{"formula": "Si(110) with a full layer of H, one on each top Si atom", "case": "etch step (*Si)(*SiH)SiF2 + F(g) → (*SiH)SiF3 + *Si• (F• breaking the Si-Si back bond; once the site has reacted with 1 HF), 1.25 nm^2 surface supercell", "xc": "r²SCAN+rVV10", "change in zero-point energy from the separated reactants to the product [eV]": 0.07}
{"formula": "amorphous SiO2 with 4.1 OH per nm²", "case": "reaction O-H* + O-Hf(OH)3* → (O)2Hf(OH)2* + H2O (condensation; following O-H* + HfCl4 → O-HfCl3* + HCl and then O-HfCl3* + H2O → O-HfCl2(OH)* + HCl and then O-HfCl2(OH)* + H2O → O-HfCl(OH)2* + HCl and then O-HfCl(OH)2* + H2O → O-Hf(OH)3* + HCl; the grafted Hf is bonded to one O and one OH of the surface), 1.45 nm² cell", "xc": "r²SCAN+rVV10", "remark": "may be largely strain; one patch of a glass that a learned potential made", "ΔE_ZPE of the reaction, with the products at infinite separation [eV]": -0.10}
{"formula": "otherwise H-covered Si(001)-2×1", "case": "reaction SiCl2(g) → SiCl2* (addition to dangling bonds; the Si atom bridges the two sites) at the two atoms of one dimer (bare Ge and bare Ge), 2.36 nm² cell", "xc": "r²SCAN+rVV10", "zero-point correction to ΔE_rxn, from the separated reactants to the product [eV]": 0.07}